Computed values

crystal & system & theory & remark & net atomic charge of cobalt from intrinsic atomic orbitals [e] & q_IAO(Br ligand) [e] & IAO charge per coordinated H2O (avg.) [e] & intrinsic atomic orbital (IAO) charge of the most positive hydrogen [e] \\
\hline
[CoBr(H2O)5]²⁺ in aqueous solution & octahedral, spin multiplicity 1 & ωB97M-V/SMD//B3LYP-D4 with no outer waters & a species may have a lower form & 1.40 & -0.49 & 0.22 & 0.458 \\